Simulation summary

| compound | space group | theory | magnetic anisotropy constant K [MJ/m³] | magnetocrystalline anisotropy (MCA) [meV per magnetic atom] |
|---|---|---|---|---|
| Sc₃MgCo₂ | P4/mmm, tetragonal | r²SCAN+SOC | -0.040 | -0.014 |